| Formula | Symmetry | Method | Remark | E − E(Pbca) [meV atom⁻¹] |
|---|---|---|---|---|
| tetragonal hafnium oxide | - | MACE-MPA-0+D3(BJ) (machine-learned potential) | - | 28.52 |
| cubic palladium disulfide | - | PET-MAD-S 1.6 (machine-learned potential) | doubtful: it includes the strain energy of another functional's geometry | 73.50 |
| hexagonal CdAs | P6_3/mmc | PET-MAD-S 1.6 (machine-learned potential) | doubtful: it relaxed to a cell whose proportions differ from the given one's by over 8% | 277.1 |